DFT results

Compound	Symmetry	System	Method	Remark	Result
amorphous oxide with a metal composition of In:Ga:Zn = 4:2:3	-	In atom (neighbours O at 2.06, 2.10, 2.11, 2.11 and 2.28 Å; nearest metal Zn at 2.99 Å; 2.26 Å from the defect) at an O vacancy (charge +2; the missing O was bonded to 4 In; nearest metals In at 2.3 Å, In at 2.5 Å, In at 2.6 Å, Zn at 3.2 Å and In at 3.4 Å)	r2SCAN ΔSCF	not checked against measurements; a learned potential made the glass; without the cell's charged background, about 0.2 eV higher per unit of positive charge	In 3d binding energy relative to the average for indium in the defect-free film -0.07 eV
amorphous In2O3	-	In atom (with a share of the trapped electrons; neighbours O at 2.06, 2.14, 2.15, 2.24 and 2.28 Å; nearest metal In at 3.04 Å; 2.02 Å from the defect) at an O vacancy (charge 0; the missing O was bonded to 4 In; nearest metals In at 1.9 Å, In at 2.0 Å, In at 2.4 Å, In at 2.5 Å and In at 3.6 Å)	LAK ΔSCF on r2SCAN geometries	not checked against measurements; a learned potential made the glass; it may ionize in a larger cell	In 3d binding energy relative to the average for indium in the defect-free film -0.49 eV
amorphous In-Ga mixed oxide with a molar In-to-Ga ratio of 1:2	-	In atom (with a share of the trapped electrons; neighbours O at 2.16, 2.20, 2.22 and 2.22 Å; nearest metal In at 2.87 Å; 2.96 Å from the defect) at an O vacancy holding one H (charge -1; as H on metal; the missing O was bonded to 1 In and 2 Ga; nearest metals Ga at 1.8 Å, In at 2.1 Å, Ga at 2.4 Å, In at 3.0 Å and Ga at 3.6 Å)	LAK ΔSCF on r2SCAN geometries	not checked against measurements; a learned potential made the glass; it may ionize in a larger cell; metals trap two of the electrons, and in HSE06 such forms are almost never as stable as charge +1; without the cell's charged background, about 0.2 eV higher per unit of positive charge	In 3d binding energy relative to the average for indium in the defect-free film -0.52 eV
a-Al₂O₃/a-InGaZnO₄ stack	-	In atom (bonded to 4 O at 2.08 to 2.29 Å and 1 In at 3.00 Å; 2.0 Å from the defect's centre; 6.0 Å into the amorphous InGaZnO4 from the other interface) at an O vacancy (charge 0; 6.4 Å into the amorphous InGaZnO4 from the interface) in a stack	HSE06 ΔSCF	atoms' shifts narrowly missed their lab check; one small model of the interface	XPS binding-energy shift of In 3d from the same atom's defect-free value -0.39 eV
amorphous In-Ga mixed oxide with a molar In-to-Ga ratio of 3:1	-	In atom (with a share of the trapped electrons; neighbours O at 2.11, 2.17 and 2.19 Å; nearest metal In at 2.80 Å; 3.25 Å from the defect) at interstitial H (charge -1; as a hydroxyl; nearest metals In at 2.6 Å, In at 2.6 Å, In at 3.0 Å, In at 3.0 Å and Ga at 3.2 Å)	r2SCAN ΔSCF	not checked against measurements; a learned potential made the glass; it may ionize in a larger cell; metals trap two of the electrons, and in HSE06 such forms are almost never as stable as charge +1; includes a lasting rearrangement of the glass; without the cell's charged background, about 0.2 eV higher per unit of positive charge	In 3d binding energy relative to the average for indium in the defect-free film -0.46 eV
amorphous In-Ga mixed oxide with a molar In-to-Ga ratio of 1:5	-	In atom (with a share of the trapped electrons; neighbours O at 2.15, 2.17 and 2.23 Å; nearest metal In at 2.86 Å; 3.82 Å from the defect) at interstitial H (charge -1; as a hydroxyl; nearest metals Ga at 2.5 Å, Ga at 2.6 Å, Ga at 2.8 Å, Ga at 3.0 Å and Ga at 3.2 Å)	HSE06 ΔSCF on r2SCAN geometries	not checked against measurements; a learned potential made the glass; metals trap two of the electrons, and in HSE06 such forms are almost never as stable as charge +1; includes a lasting rearrangement of the glass; without the cell's charged background, about 0.2 eV higher per unit of positive charge	In 3d binding energy relative to the average for indium in the defect-free film -0.58 eV
amorphous oxide with a metal composition of In:Ga:Zn = 4:1:1	-	In atom (neighbours O at 2.12, 2.13, 2.14, 2.18 and 2.22 Å; nearest metal Ga at 3.15 Å; 2.54 Å from the defect) at interstitial H (charge +1; as a hydroxyl; nearest metals In at 2.5 Å, Zn at 2.5 Å, In at 2.6 Å, In at 2.8 Å and In at 3.0 Å)	HSE06 ΔSCF on r2SCAN geometries	not checked against measurements; a learned potential made the glass; without the cell's charged background, about 0.2 eV higher per unit of positive charge	In 3d binding energy relative to the average for indium in the defect-free film 0.79 eV
amorphous In-Zn mixed oxide with a molar In-to-Zn ratio of 1:3	-	In atom (with a share of the trapped electrons; neighbours O at 2.13, 2.16 and 2.18 Å; nearest metal Zn at 2.53 Å; 2.2 Å from the defect) at an O vacancy holding one H (charge -1; as H on metal; the missing O was bonded to 2 In and 2 Zn; nearest metals Zn at 2.1 Å, In at 2.2 Å, In at 2.3 Å, Zn at 2.8 Å and Zn at 3.0 Å)	LAK ΔSCF on r2SCAN geometries	not checked against measurements; a learned potential made the glass; it may ionize in a larger cell; metals trap two of the electrons, and in HSE06 such forms are almost never as stable as charge +1; without the cell's charged background, about 0.2 eV higher per unit of positive charge	In 3d binding energy relative to the average for indium in the defect-free film -0.44 eV
amorphous oxide with a metal composition of In:Ga:Zn = 3:1:1	-	In atom (with a share of the trapped electrons; neighbours O at 2.11, 2.16, 2.20 and 2.21 Å; nearest metal In at 2.71 Å; 2.74 Å from the defect) at interstitial H (charge -1; as a hydroxyl; nearest metals Zn at 2.4 Å, Zn at 2.7 Å, In at 2.7 Å, In at 2.9 Å and In at 2.9 Å)	r2SCAN ΔSCF	not checked against measurements; a learned potential made the glass; metals trap two of the electrons, and in HSE06 such forms are almost never as stable as charge +1; includes a lasting rearrangement of the glass; without the cell's charged background, about 0.2 eV higher per unit of positive charge	In 3d binding energy relative to the average for indium in the defect-free film -0.12 eV
amorphous In-Zn oxide (In:Zn = 1:2)	-	In atom (neighbours O at 2.11, 2.11, 2.14 and 2.19 Å; H at 1.88 Å; nearest metal Zn at 2.88 Å; 1.88 Å from the defect) at interstitial H (charge -1; as H on metal; nearest metals In at 1.9 Å, Zn at 2.0 Å, In at 2.2 Å, In at 3.2 Å and In at 3.2 Å)	LAK ΔSCF on r2SCAN geometries	not checked against measurements; a learned potential made the glass; usually not the lowest form at this charge; without the cell's charged background, about 0.2 eV higher per unit of positive charge	In 3d binding energy relative to the average for indium in the defect-free film -0.21 eV
amorphous In-Ga-Zn oxide (In:Ga:Zn = 1:2:1)	-	In atom (with a share of the trapped electrons; neighbours O at 2.11, 2.25, 2.40 and 2.42 Å; nearest metal Ga at 2.63 Å; 1.39 Å from the defect) at an O vacancy with one H 3.9 Å away (charge -1; as H on metal; the missing O was bonded to 1 In and 2 Ga; the metals nearest to the vacant site are In at 1.4 Å, Ga at 1.7 Å, Zn at 2.2 Å, Ga at 2.8 Å and Zn at 3.6 Å)	r2SCAN ΔSCF	not checked against measurements; a learned potential made the glass; metals trap two of the electrons, and in HSE06 such forms are almost never as stable as charge +1; without the cell's charged background, about 0.2 eV higher per unit of positive charge	In 3d binding energy relative to the average for indium in the defect-free film 0.15 eV
amorphous InGaZnO4 of low density (5.53 g/cm³)	-	In atom (neighbours O at 2.08, 2.13 and 2.26 Å; H at 1.69 Å; nearest metal Ga at 3.37 Å; 1.69 Å from the defect) at an O vacancy with one H 2.7 Å away (charge -1; as H on metal; the missing O was bonded to 2 In and 1 Zn; the metals nearest to the vacant site are Zn at 1.7 Å, In at 1.7 Å, In at 2.3 Å, Zn at 3.2 Å and In at 3.3 Å)	HSE06 ΔSCF on r2SCAN geometries	not checked against measurements; a learned potential made the glass; metals trap two of the electrons, and in HSE06 such forms are almost never as stable as charge +1; without the cell's charged background, about 0.2 eV higher per unit of positive charge	In 3d binding energy relative to the average for indium in the defect-free film -0.08 eV
wurtzite GaN	P6₃mc	complex formed by indium on the gallium site and zinc on the gallium site, charge -1, atom: In with 4 N at 2.08 to 2.12 Å, part of the defect	HSE06 ΔSCF on r2SCAN geometries	such values missed their lab check, which had only other elements	In 3d XPS chemical shift vs. In on the Ga site (q = 0) -0.49 eV
amorphous In-Zn mixed oxide with a molar In-to-Zn ratio of 2:1	-	In atom (with a share of the trapped electrons; neighbours O at 2.08, 2.18, 2.24 and 2.50 Å; nearest metal In at 2.88 Å; 1.33 Å from the defect) at an O vacancy (charge 0; the missing O was bonded to 3 In; nearest metals In at 1.3 Å, In at 1.7 Å, In at 3.4 Å, Zn at 3.5 Å and In at 3.5 Å)	LAK ΔSCF on r2SCAN geometries	not checked against measurements; a learned potential made the glass; the structure isn't a minimum in HSE06; it may ionize in a larger cell; includes a lasting rearrangement of the glass	In 3d binding energy relative to the average for indium in the defect-free film -0.85 eV
amorphous oxide with a metal composition of In:Ga:Zn = 2:1:3	-	In atom (neighbours O at 2.08, 2.13, 2.16, 2.18, 2.29 and 2.33 Å; nearest metal In at 3.14 Å), defect-free, quenched sample 5	HSE06 ΔSCF on r2SCAN geometries	not checked against measurements; a learned potential made the glass	In 3d binding energy relative to the average for indium in the defect-free film -0.28 eV
zinc-blende InP	F4̄3m	complex formed by cadmium on the indium site and antisite phosphorus on the indium sublattice, charge +1, atom: In with 4 P at 2.54 to 2.66 Å, 4.1 Å from the defect	HSE06 ΔSCF on r2SCAN geometries	such values missed their lab check, which had only other elements; one k-point can split like atoms by about 0.3 eV	ΔBE(In 3d) vs. defect-free bulk 0.41 eV
amorphous oxide with a metal composition of In:Ga:Zn = 3:2:1	-	In atom (neighbours O at 2.04, 2.06, 2.20, 2.24 and 2.33 Å; nearest metal In at 2.95 Å), defect-free, quenched sample 8	LAK ΔSCF on r2SCAN geometries	not checked against measurements; a learned potential made the glass	In 3d binding energy relative to the average for indium in the defect-free film -0.07 eV
amorphous oxide with a metal composition of In:Ga:Zn = 1:4:1	-	In atom (with a share of the trapped electrons; neighbours O at 2.16, 2.17, 2.24 and 2.31 Å; nearest metal Ga at 2.94 Å; 1.8 Å from the defect) at an O vacancy holding one H (charge -1; as H on metal; the missing O was bonded to 1 In and 2 Ga; nearest metals In at 1.8 Å, Ga at 1.8 Å, Ga at 2.4 Å, Ga at 3.2 Å and Ga at 3.3 Å)	LAK ΔSCF on r2SCAN geometries	not checked against measurements; a learned potential made the glass; metals trap two of the electrons, and in HSE06 such forms are almost never as stable as charge +1; without the cell's charged background, about 0.2 eV higher per unit of positive charge	In 3d binding energy relative to the average for indium in the defect-free film -0.59 eV
amorphous oxide with a metal composition of In:Ga:Zn = 10:1:1	-	In atom (with a share of the trapped electrons; neighbours O at 2.06, 2.21, 2.22, 2.24 and 2.29 Å; nearest metal In at 3.03 Å; 2.75 Å from the defect) at interstitial H (charge -1; as a hydroxyl; nearest metals Zn at 2.5 Å, In at 2.6 Å, In at 2.8 Å, In at 2.9 Å and In at 3.3 Å)	r2SCAN ΔSCF	not checked against measurements; a learned potential made the glass; it may ionize in a larger cell; metals trap two of the electrons, and in HSE06 such forms are almost never as stable as charge +1; without the cell's charged background, about 0.2 eV higher per unit of positive charge	In 3d binding energy relative to the average for indium in the defect-free film -0.38 eV
a-HfO₂/a-In₂O₃ stack	-	In atom (bonded to 5 O at 2.08 to 2.21 Å and 1 N at 2.27 Å; bonded to the added N; 3.4 Å into the amorphous In2O3 from the interface) at an O vacancy with added N (charge +5; 1.6 Å into the amorphous In2O3 from the interface) in a stack	r2SCAN ΔSCF on HSE06 geometries	atoms' shifts narrowly missed their lab check; one small model of the interface; includes a wider rearrangement of the stack; atoms move off their sites	In 3d binding energy shift relative to the average inside the defect-free amorphous In₂O₃ 0.34 eV
amorphous oxide with a metal composition of In:Ga:Zn = 1:3:2	-	In atom (neighbours O at 2.08, 2.09, 2.10, 2.13 and 2.22 Å; nearest metal Zn at 3.11 Å), defect-free, quenched sample 6	r2SCAN ΔSCF	not checked against measurements; a learned potential made the glass	In 3d binding energy relative to the average for indium in the defect-free film 0.01 eV
amorphous In-Zn mixed oxide with a molar In-to-Zn ratio of 1:1	-	In atom (neighbours O at 2.06, 2.09, 2.16, 2.17 and 2.31 Å; nearest metal Zn at 3.04 Å), defect-free, quenched sample 5	r2SCAN ΔSCF	not checked against measurements; a learned potential made the glass	In 3d binding energy relative to the average for indium in the defect-free film -0.10 eV
amorphous HfO2 on amorphous In3GaZn2O8	-	In atom (bonded to 5 O at 2.11 to 2.28 Å and 1 N at 2.36 Å; bonded to the added N; 2.7 Å into the amorphous In3GaZn2O8 from the interface) at N on O's site with added H (charge 0; 2.4 Å into the amorphous In3GaZn2O8 from the interface) in a stack	HSE06 ΔSCF	atoms' shifts narrowly missed their lab check; one small model of the interface	XPS binding-energy shift of In 3d from the same atom's defect-free value 0.29 eV
amorphous oxide with a metal composition of In:Ga:Zn = 2:1:1	-	In atom (neighbours O at 2.11, 2.18, 2.22, 2.32 and 2.50 Å; H at 1.75 Å; nearest metal In at 3.17 Å; 1.75 Å from the defect) at interstitial H (charge -1; as H on metal; nearest metals In at 1.8 Å, In at 2.1 Å, In at 2.8 Å, Ga at 3.1 Å and In at 3.2 Å)	HSE06 ΔSCF on r2SCAN geometries	not checked against measurements; a learned potential made the glass; usually not the lowest form at this charge; without the cell's charged background, about 0.2 eV higher per unit of positive charge	In 3d binding energy relative to the average for indium in the defect-free film -0.15 eV
amorphous In-Ga mixed oxide with a molar In-to-Ga ratio of 2:1	-	In atom (with a share of the trapped electrons; neighbours O at 2.07, 2.12 and 2.22 Å; nearest metal In at 2.86 Å; 3.28 Å from the defect) at interstitial H (charge -1; as a hydroxyl; nearest metals In at 2.6 Å, In at 2.6 Å, In at 2.8 Å, In at 2.9 Å and In at 3.3 Å)	LAK ΔSCF on r2SCAN geometries	not checked against measurements; a learned potential made the glass; metals trap two of the electrons, and in HSE06 such forms are almost never as stable as charge +1; without the cell's charged background, about 0.2 eV higher per unit of positive charge	In 3d binding energy relative to the average for indium in the defect-free film -0.60 eV
amorphous oxide with a metal composition of In:Ga:Zn = 1:3:6	-	In atom (with a share of the trapped electrons; neighbours O at 2.06, 2.11 and 2.18 Å; nearest metal Ga at 2.63 Å; 1.62 Å from the defect) at an O vacancy (charge 0; the missing O was bonded to 1 In, 1 Ga and 2 Zn; nearest metals In at 1.6 Å, Ga at 1.9 Å, Zn at 2.1 Å, Zn at 2.1 Å and Zn at 3.5 Å)	HSE06 ΔSCF on r2SCAN geometries	not checked against measurements; a learned potential made the glass	In 3d binding energy relative to the average for indium in the defect-free film 0.11 eV
amorphous SiO2 on amorphous InGaZnO4	-	In atom (bonded to 4 O at 2.08 to 2.14 Å and 1 Cl at 2.57 Å; bonded to the added Cl; 0.6 Å into the amorphous InGaZnO4 from the interface) at an O vacancy with added Cl (charge +1; 1.5 Å into the amorphous InGaZnO4 from the interface) in a stack	r2SCAN ΔSCF on HSE06 geometries	atoms' shifts narrowly missed their lab check; one small model of the interface; a final state kept from drawing electrons into an empty level	In 3d binding energy shift relative to the average inside the defect-free amorphous InGaZnO₄ 1.75 eV
amorphous In-Zn mixed oxide with a molar In-to-Zn ratio of 5:1	-	In atom (with a share of the trapped electrons; neighbours O at 2.02, 2.16 and 2.29 Å; nearest metal In at 2.89 Å; 2.79 Å from the defect) at interstitial H (charge -1; as a hydroxyl; nearest metals Zn at 2.6 Å, In at 2.6 Å, In at 2.7 Å, In at 2.8 Å and In at 2.8 Å)	LAK ΔSCF on r2SCAN geometries	not checked against measurements; a learned potential made the glass; it may ionize in a larger cell; metals trap two of the electrons, and in HSE06 such forms are almost never as stable as charge +1; includes a lasting rearrangement of the glass; without the cell's charged background, about 0.2 eV higher per unit of positive charge	In 3d binding energy relative to the average for indium in the defect-free film -0.31 eV
amorphous oxide with a metal composition of In:Ga:Zn = 5:1:3	-	In atom (neighbours O at 2.07, 2.13, 2.14, 2.16 and 2.26 Å; nearest metal Zn at 3.09 Å; 3.61 Å from the defect) at interstitial H (charge +1; as a hydroxyl; nearest metals In at 2.5 Å, In at 2.6 Å, Zn at 2.6 Å, In at 2.7 Å and Zn at 2.7 Å)	HSE06 ΔSCF on r2SCAN geometries	not checked against measurements; a learned potential made the glass; without the cell's charged background, about 0.2 eV higher per unit of positive charge	In 3d binding energy relative to the average for indium in the defect-free film 0.22 eV
amorphous oxide with a metal composition of In:Ga:Zn = 2:3:1	-	In atom (neighbours O at 2.05, 2.07, 2.09 and 2.11 Å; nearest metal Zn at 2.83 Å; 2.69 Å from the defect) at interstitial H (charge +1; as a hydroxyl; nearest metals Ga at 2.3 Å, In at 2.6 Å, In at 2.7 Å, In at 2.9 Å and In at 2.9 Å)	HSE06 ΔSCF on r2SCAN geometries	not checked against measurements; a learned potential made the glass; without the cell's charged background, about 0.2 eV higher per unit of positive charge	In 3d binding energy relative to the average for indium in the defect-free film 0.07 eV